Relaxed structures from a DFT study of N on Te's site at the Te core of the 30° Shockley partial in CdTe (F-43m)

They can include metastable forms and reference structures, such as a clean host or a free molecule. Learned potentials proposed many of the starting structures, and made any amorphous part.

The defect in the dipole's cell (Cd288NTe287, charge -1), relaxed in r2SCAN:
576
Lattice="24.8616 -22.7179 1.0841 23.4425 22.7179 -1.3517 0 0 18.5481" pbc="T T T"
Cd 33.18 11.888 -0.671
Te 30.522 10.888 -0.554
Cd 17.091 11.758 -0.553
Te 17.127 14.624 -0.551
Te 19.806 7.045 -0.489
Te 27.887 7.085 -0.455
Cd 30.541 8.067 -0.531
Te 22.48 10.841 -0.489
Cd 25.157 11.804 -0.491
Te 25.186 14.643 -0.466
Cd 19.821 15.557 -0.474
Cd 27.868 15.626 -0.515
Cd 27.949 4.255 -0.359
Cd 22.477 7.993 -0.449
Te 19.889 18.41 -0.393
Te 27.929 18.454 -0.427
Cd 22.592 19.372 -0.377
Te 30.872 -0.513 -0.131
Cd 17.261 0.35 -0.105
Cd 25.498 0.463 -0.138
Cd 33.481 0.515 -0.133
Te 20.342 -4.25 0.122
Cd 31.097 -3.354 0.108
Cd 22.998 -3.315 0.057
Te 36.621 -4.211 0.204
Te 17.757 -8.027 0.336
Cd 36.599 -7.101 0.324
Cd 14.962 -3.22 0.306
Cd 12.381 -6.978 0.575
Te 12.304 -4.187 0.6
Cd 39.332 -3.385 0.606
Te 9.732 -8.023 0.725
Cd 7.179 -3.255 0.806
Te 47.604 -0.499 0.849
Te 7.391 -0.43 0.836
Te 39.594 -0.504 0.91
Cd 44.96 0.469 0.915
Cd 4.74 0.472 1.028
Te 4.921 3.316 1.321
Cd 7.666 4.198 1.31
Cd 39.956 4.383 1.322
Te 7.673 7.068 1.441
Te 39.93 7.183 1.404
Cd 37.233 0.759 1.567
Te 13.113 3.205 1.636
Te 37.254 3.514 1.637
Cd 10.377 7.972 1.566
Cd 34.538 8.14 1.625
Te 34.532 10.946 1.638
Cd 13.071 11.781 1.644
Te 15.765 7.037 1.741
Cd 15.773 4.162 1.797
Te 31.902 7.116 1.784
Cd 18.44 7.973 1.822
Te 18.447 10.835 1.773
Te 26.504 10.861 1.828
Cd 21.129 11.777 1.827
Cd 29.174 11.836 1.77
Te 21.163 14.628 1.844
Te 29.181 14.661 1.803
Te 21.25 3.294 1.936
Cd 31.932 4.297 1.868
Te 23.854 7.072 1.875
Cd 26.521 8.027 1.86
Cd 23.851 15.587 1.854
Te 23.913 18.429 1.936
Cd 26.607 19.411 1.891
Cd 13.496 0.321 1.956
Te 29.308 3.29 1.966
Cd 23.914 4.23 1.969
Te 18.792 -0.48 2.196
Te 26.864 -0.495 2.19
Te 34.868 -0.503 2.198
Cd 21.438 0.459 2.151
Cd 29.511 0.464 2.173
Cd 24.421 -18.451 2.439
Te 24.373 -4.258 2.381
Te 32.494 -4.271 2.442
Cd 18.967 -3.297 2.433
Cd 27.041 -3.33 2.373
Te 21.726 -19.419 2.512
Te 24.479 -15.612 2.528
Cd 27.173 -14.669 2.5
Te 27.18 -11.822 2.525
Cd 29.872 -10.901 2.543
Te 21.778 -8.027 2.539
Te 29.852 -8.046 2.497
Cd 24.45 -7.092 2.484
Cd 35.184 -3.375 2.486
Cd 19.178 -14.61 2.62
Te 35.247 -11.87 2.629
Cd 21.822 -10.853 2.567
Cd 32.539 -7.136 2.552
Te 16.328 -4.265 2.583
Te 19.144 -11.794 2.662
Te 37.947 -8.055 2.657
Cd 16.398 -7.072 2.653
Cd 13.762 -10.809 2.831
Cd 40.645 -7.159 2.849
Te 13.725 -8.001 2.871
Te 40.702 -4.288 2.923
Cd 43.421 -3.367 3.011
Cd 11.127 -3.287 3.014
Cd 8.411 -7.061 3.051
Te 8.431 -4.251 3.14
Te 43.599 -0.516 3.221
Cd 8.542 0.504 3.236
Cd 40.99 0.517 3.234
Te 3.331 -0.466 3.345
Te 11.159 -0.483 3.35
Cd 0.677 0.472 3.428
Te 41.189 3.322 3.624
Te 8.955 3.319 3.683
Cd 38.588 8.136 3.732
Cd 11.714 4.167 3.891
Te 11.702 7.043 3.911
Te 35.904 7.215 3.934
Cd 35.856 4.422 3.969
Te 14.409 10.828 3.978
Cd 33.179 11.88 3.967
Cd 14.397 7.947 4.053
Cd 30.54 8.062 4.106
Te 30.52 10.884 4.084
Cd 17.092 11.761 4.088
Cd 25.158 11.804 4.148
Te 17.128 14.627 4.087
Cd 27.856 15.616 4.128
Te 17.21 3.279 4.157
Te 33.286 3.32 4.194
Cd 19.872 4.219 4.25
Te 19.817 7.069 4.156
Te 27.885 7.083 4.18
Cd 22.491 8.004 4.192
Te 22.48 10.849 4.15
Te 25.175 14.642 4.173
Cd 19.823 15.558 4.164
Te 19.888 18.412 4.245
Te 27.895 18.446 4.211
Te 25.296 3.292 4.299
Cd 27.947 4.252 4.276
Cd 22.59 19.376 4.26
Te 14.881 -0.499 4.453
Te 22.834 -0.481 4.482
Te 30.87 -0.512 4.507
Cd 25.487 0.46 4.489
Cd 33.481 0.515 4.504
Cd 17.503 0.458 4.561
Te 25.735 -19.408 4.75
Cd 28.444 -18.462 4.719
Te 28.418 -4.269 4.703
Cd 31.095 -3.353 4.745
Cd 22.999 -3.31 4.689
Cd 20.438 -18.432 4.837
Te 28.502 -15.612 4.815
Cd 31.21 -14.7 4.843
Cd 25.837 -10.878 4.843
Te 25.805 -8.037 4.806
Cd 28.485 -7.115 4.808
Te 20.342 -4.252 4.751
Te 36.622 -4.212 4.841
Te 20.474 -15.604 4.93
Cd 23.16 -14.65 4.85
Te 23.154 -11.815 4.882
Te 31.22 -11.838 4.863
Cd 33.917 -10.927 4.948
Te 33.916 -8.052 4.881
Cd 20.417 -7.076 4.855
Cd 15.01 -3.273 4.922
Cd 17.796 -10.843 4.986
Te 17.753 -8.029 4.968
Cd 36.599 -7.102 4.96
Te 15.114 -11.772 5.135
Cd 12.417 -7.08 5.236
Cd 39.334 -3.385 5.243
Te 12.386 -4.279 5.341
Te 9.735 -8.029 5.363
Cd 7.143 -3.291 5.472
Te 39.597 -0.504 5.547
Te 47.611 -0.495 5.473
Cd 44.964 0.468 5.545
Te 7.252 -0.458 5.591
Cd 4.617 0.49 5.712
Cd 12.497 0.295 5.831
Te 4.888 3.326 5.967
Cd 7.621 4.236 6.004
Cd 39.956 4.387 5.958
Te 39.928 7.188 6.038
Te 7.665 7.096 6.096
Cd 37.236 0.759 6.205
Te 13.035 3.165 6.207
Te 37.255 3.514 6.274
Cd 10.387 7.95 6.253
Cd 34.536 8.134 6.263
Te 34.532 10.94 6.276
Cd 13.066 11.786 6.284
Te 15.739 6.971 6.381
Te 31.899 7.112 6.422
Te 18.434 10.813 6.412
Cd 29.175 11.833 6.408
Te 29.179 14.657 6.44
Cd 15.74 4.067 6.452
Cd 31.93 4.293 6.505
Te 23.862 7.076 6.515
Cd 18.406 7.946 6.464
Cd 26.529 8.028 6.499
Te 26.505 10.862 6.466
Cd 21.115 11.763 6.467
Te 21.153 14.616 6.484
Cd 23.838 15.579 6.496
Cd 26.59 19.397 6.543
Te 21.27 3.298 6.583
Te 29.305 3.289 6.603
Cd 23.93 4.237 6.611
Te 23.897 18.421 6.577
Te 26.854 -0.495 6.822
Te 34.87 -0.503 6.834
Cd 21.498 0.464 6.804
Cd 29.502 0.462 6.807
Te 18.861 -0.477 6.882
Te 24.368 -4.255 7.016
Cd 27.038 -3.33 7.01
Te 21.724 -19.419 7.146
Cd 24.417 -18.45 7.071
Cd 27.172 -14.667 7.134
Te 29.852 -8.045 7.132
Cd 24.445 -7.09 7.12
Te 32.494 -4.269 7.078
Cd 35.184 -3.375 7.123
Cd 18.976 -3.303 7.065
Te 24.479 -15.611 7.162
Te 27.18 -11.821 7.16
Cd 21.82 -10.85 7.204
Cd 29.871 -10.9 7.177
Te 21.772 -8.023 7.176
Cd 32.539 -7.134 7.187
Te 16.34 -4.262 7.244
Cd 19.177 -14.609 7.258
Te 35.249 -11.884 7.279
Te 19.141 -11.792 7.299
Te 37.946 -8.053 7.295
Cd 16.411 -7.065 7.293
Cd 13.772 -10.843 7.477
Te 13.752 -8.039 7.54
Cd 40.646 -7.157 7.487
Te 40.703 -4.286 7.561
Cd 43.422 -3.364 7.65
Cd 8.412 -7.078 7.698
Cd 11.08 -3.222 7.666
Te 8.421 -4.267 7.785
Te 43.608 -0.513 7.858
Cd 8.65 0.421 7.909
Cd 40.997 0.517 7.87
Te 3.274 -0.478 8.024
Cd 0.63 0.475 8.082
Te 11.238 -0.493 8.159
Te 8.936 3.276 8.324
Te 41.19 3.323 8.259
Cd 38.59 8.129 8.374
Cd 11.711 4.012 8.559
Cd 35.855 4.421 8.606
Te 11.712 6.94 8.563
Te 35.904 7.214 8.572
Te 14.402 10.814 8.61
Cd 33.181 11.874 8.607
Cd 14.378 7.932 8.68
Cd 30.541 8.061 8.745
Te 30.52 10.882 8.722
Cd 17.085 11.754 8.724
Te 17.123 14.621 8.724
Te 17.195 3.231 8.802
Te 33.285 3.319 8.831
Te 19.811 7.056 8.787
Te 27.887 7.083 8.82
Cd 22.484 7.998 8.827
Te 22.478 10.844 8.787
Cd 25.155 11.801 8.786
Te 25.175 14.639 8.81
Cd 19.818 15.555 8.803
Cd 27.856 15.613 8.769
Te 25.301 3.293 8.942
Cd 19.843 4.202 8.878
Cd 27.951 4.253 8.917
Te 19.884 18.409 8.884
Te 27.899 18.442 8.851
Cd 22.586 19.374 8.906
Te 14.841 -0.542 9.012
Te 22.851 -0.48 9.145
Te 30.867 -0.512 9.141
Cd 25.502 0.462 9.136
Cd 33.478 0.514 9.139
Cd 17.43 0.371 9.222
Te 28.416 -4.271 9.338
Cd 23.001 -3.312 9.331
Te 25.717 -19.406 9.39
Cd 28.422 -18.453 9.37
Te 25.804 -8.037 9.441
Cd 28.485 -7.119 9.446
Te 20.344 -4.248 9.396
Cd 31.093 -3.353 9.381
Cd 20.44 -18.433 9.475
Te 28.493 -15.605 9.456
Cd 23.163 -14.651 9.488
Cd 31.195 -14.682 9.497
Te 23.154 -11.816 9.518
Te 31.216 -11.824 9.505
Cd 25.838 -10.879 9.48
Te 33.915 -8.045 9.517
Cd 20.418 -7.071 9.499
Te 36.622 -4.211 9.478
Te 20.475 -15.604 9.566
Cd 33.915 -10.917 9.584
Cd 17.797 -10.84 9.626
Te 17.755 -8.026 9.614
Cd 36.6 -7.101 9.599
Cd 15.026 -3.243 9.613
Te 15.119 -11.781 9.789
Cd 12.418 -7.075 9.881
Cd 39.334 -3.385 9.88
Te 9.738 -8.037 10.006
Te 12.392 -4.288 9.962
Cd 7.147 -3.287 10.131
Te 47.605 -0.498 10.138
Te 7.239 -0.458 10.24
Te 39.598 -0.503 10.182
Cd 44.96 0.467 10.193
Cd 4.61 0.487 10.363
Te 4.88 3.325 10.603
Cd 7.613 4.231 10.639
Cd 39.957 4.382 10.596
Te 7.663 7.091 10.73
Te 39.93 7.183 10.679
Cd 37.235 0.757 10.839
Te 13.117 3.164 10.922
Te 37.255 3.512 10.911
Cd 10.386 7.947 10.856
Cd 34.538 8.137 10.901
Te 34.533 10.942 10.918
Cd 13.068 11.776 10.921
Te 15.76 7.03 11.015
Te 18.444 10.832 11.049
Cd 29.175 11.834 11.046
Cd 15.767 4.154 11.078
Cd 31.932 4.296 11.144
Te 31.901 7.114 11.061
Cd 18.434 7.97 11.099
Cd 26.524 8.028 11.136
Te 26.505 10.861 11.103
Cd 21.125 11.774 11.104
Te 21.159 14.625 11.121
Te 29.184 14.657 11.078
Cd 23.847 15.584 11.135
Te 21.257 3.299 11.217
Te 29.308 3.29 11.243
Cd 23.919 4.235 11.247
Te 23.857 7.075 11.152
Te 23.909 18.425 11.216
Cd 26.605 19.403 11.188
Cd 13.594 0.287 11.35
Cd 29.51 0.464 11.447
Te 18.852 -0.485 11.541
Te 26.863 -0.494 11.467
Te 34.868 -0.503 11.469
Cd 21.486 0.469 11.455
Cd 27.041 -3.33 11.647
Cd 24.416 -18.449 11.721
Te 24.373 -4.257 11.656
Te 32.492 -4.27 11.714
Cd 18.99 -3.306 11.725
Te 21.722 -19.419 11.787
Te 24.478 -15.61 11.803
Cd 27.173 -14.667 11.783
Te 27.179 -11.821 11.8
Cd 21.821 -10.853 11.84
Cd 29.872 -10.904 11.827
Te 21.776 -8.026 11.814
Te 29.851 -8.048 11.772
Cd 24.448 -7.092 11.758
Cd 32.537 -7.136 11.826
Cd 35.182 -3.375 11.759
Cd 19.178 -14.61 11.894
Te 35.249 -11.889 11.906
Te 19.142 -11.794 11.937
Te 37.946 -8.06 11.932
Cd 16.407 -7.08 11.945
Te 16.356 -4.274 11.9
Cd 13.769 -10.833 12.123
Cd 40.644 -7.162 12.125
Te 13.745 -8.029 12.193
Te 40.701 -4.29 12.198
Cd 8.416 -7.068 12.339
Cd 43.419 -3.369 12.29
Cd 11.138 -3.289 12.333
Te 8.44 -4.262 12.427
Te 43.6 -0.517 12.499
Cd 40.99 0.516 12.509
Te 11.186 -0.502 12.644
Cd 8.571 0.462 12.582
Te 3.307 -0.476 12.695
Cd 0.661 0.473 12.735
Te 8.962 3.299 12.946
Te 41.189 3.32 12.899
Cd 38.591 8.13 13.012
Cd 11.736 4.1 13.214
Cd 35.857 4.421 13.243
Te 11.707 6.996 13.192
Te 35.905 7.214 13.209
Cd 33.182 11.893 13.245
Cd 14.389 7.935 13.332
Te 14.406 10.819 13.252
Te 17.194 3.267 13.436
Te 19.813 7.063 13.429
Cd 30.541 8.067 13.382
Te 22.482 10.848 13.424
Te 30.524 10.889 13.36
Cd 17.088 11.755 13.365
Cd 25.159 11.806 13.424
Te 17.126 14.622 13.363
Te 25.184 14.644 13.448
Cd 19.82 15.555 13.441
Cd 27.867 15.624 13.407
Te 33.287 3.319 13.469
Cd 19.852 4.21 13.524
Te 27.887 7.086 13.456
Cd 22.486 8.002 13.467
Te 19.887 18.408 13.522
Te 27.93 18.45 13.486
Cd 22.591 19.372 13.542
Te 25.298 3.294 13.576
Cd 27.948 4.255 13.553
Te 22.851 -0.481 13.787
Te 30.871 -0.511 13.781
Cd 25.5 0.464 13.775
Cd 33.482 0.514 13.777
Te 14.819 -0.468 13.883
Cd 17.453 0.435 13.856
Te 25.73 -19.407 14.031
Cd 28.441 -18.461 14.025
Te 20.356 -4.257 14.045
Te 28.418 -4.269 13.977
Cd 31.095 -3.352 14.018
Cd 23.009 -3.312 13.972
Cd 20.437 -18.433 14.114
Te 28.501 -15.611 14.099
Cd 23.16 -14.65 14.126
Te 31.22 -11.847 14.147
Cd 25.836 -10.878 14.119
Te 25.805 -8.037 14.079
Cd 20.421 -7.08 14.137
Cd 28.484 -7.115 14.082
Te 36.619 -4.214 14.113
Te 20.473 -15.605 14.204
Cd 31.215 -14.713 14.155
Te 23.153 -11.815 14.156
Cd 33.915 -10.931 14.219
Te 33.914 -8.055 14.152
Cd 36.597 -7.104 14.233
Cd 14.962 -3.259 14.192
Cd 17.798 -10.845 14.266
Te 17.759 -8.032 14.26
Te 15.119 -11.78 14.429
Cd 12.418 -7.016 14.525
Cd 39.331 -3.387 14.517
Te 9.747 -8.02 14.646
Te 12.357 -4.234 14.691
Cd 7.179 -3.246 14.775
Te 39.595 -0.505 14.82
Te 47.601 -0.5 14.771
Cd 44.958 0.468 14.828
Te 7.371 -0.441 14.981
Cd 4.731 0.463 15.011
Te 4.921 3.314 15.243
Cd 39.957 4.382 15.234
Cd 7.682 4.153 15.323
Te 39.93 7.183 15.317
Cd 12.312 0.052 15.393
Te 7.68 7.039 15.384
Cd 37.235 0.758 15.479
Te 13.017 3.043 15.514
Te 37.254 3.513 15.549
Cd 10.384 7.945 15.511
Cd 34.537 8.139 15.537
Te 34.533 10.944 15.552
Cd 13.064 11.783 15.555
Cd 15.675 4.036 15.719
Te 15.733 6.95 15.651
Te 31.901 7.116 15.697
Cd 18.396 7.933 15.736
Te 18.434 10.804 15.686
Te 26.513 10.869 15.739
Cd 21.113 11.76 15.741
Cd 29.182 11.853 15.682
Te 29.206 14.677 15.713
Cd 31.932 4.297 15.779
Te 23.862 7.077 15.788
Cd 26.528 8.035 15.773
Te 21.157 14.614 15.757
Cd 23.844 15.578 15.769
Te 23.914 18.42 15.85
Cd 26.613 19.395 15.811
Te 21.261 3.296 15.856
Te 29.307 3.291 15.878
Cd 23.921 4.236 15.884
Te 26.864 -0.494 16.104
Te 34.869 -0.504 16.108
Cd 21.471 0.463 16.091
Cd 29.511 0.464 16.085
Te 18.834 -0.478 16.177
Te 24.376 -4.258 16.297
Cd 18.961 -3.303 16.345
Cd 27.044 -3.329 16.287
Te 21.724 -19.42 16.424
Cd 24.418 -18.451 16.354
Te 24.477 -15.611 16.439
Cd 27.171 -14.669 16.417
Te 27.179 -11.822 16.436
Te 29.852 -8.046 16.406
Cd 24.45 -7.092 16.396
Te 32.493 -4.27 16.35
Cd 35.184 -3.376 16.396
Cd 19.179 -14.612 16.533
Te 35.248 -11.889 16.548
Cd 21.823 -10.853 16.48
Cd 29.87 -10.9 16.454
Te 21.779 -8.027 16.455
Cd 32.538 -7.135 16.458
Te 16.326 -4.252 16.517
Te 19.145 -11.796 16.576
Te 37.944 -8.055 16.568
Cd 16.401 -7.05 16.574
Cd 13.767 -10.821 16.758
Te 13.743 -8.019 16.824
Cd 40.643 -7.159 16.761
Te 40.701 -4.288 16.834
Cd 43.42 -3.367 16.924
Cd 11.075 -2.713 16.942
Cd 8.433 -7.005 16.966
Te 8.522 -4.208 17.054
N 11.235 -0.619 17.08
Te 43.599 -0.516 17.136
Cd 40.989 0.516 17.146
Cd 9.316 0.22 17.194
Te 3.304 -0.482 17.294
Cd 0.662 0.475 17.358
Te 41.19 3.32 17.536
Te 9.024 3.155 17.609
Cd 38.589 8.132 17.648
Cd 11.725 4.069 17.793
Te 11.723 6.976 17.832
Te 35.904 7.216 17.845
Cd 35.856 4.422 17.88
Cd 14.394 7.943 17.946
Te 14.408 10.823 17.882
Te 17.17 3.222 18.064
Te 33.286 3.32 18.105
Cd 19.822 4.186 18.149
Te 14.652 -0.539 18.158
Te 25.299 3.293 18.213
Te 22.849 -0.484 18.417
Cd 28.449 -18.468 18.64
Te 28.42 -4.27 18.615
Te 25.735 -19.406 18.664
Te 28.5 -15.615 18.73
Te 25.807 -8.038 18.717
Cd 28.487 -7.117 18.719
Cd 20.439 -18.434 18.751
Te 20.475 -15.606 18.842
Cd 23.161 -14.652 18.763
Cd 31.205 -14.695 18.76
Te 23.156 -11.817 18.794
Te 31.217 -11.834 18.775
Cd 25.838 -10.879 18.755
Cd 33.912 -10.915 18.849
Te 33.914 -8.044 18.788
Cd 20.419 -7.072 18.773
Cd 17.798 -10.84 18.899
Te 15.119 -11.777 19.06
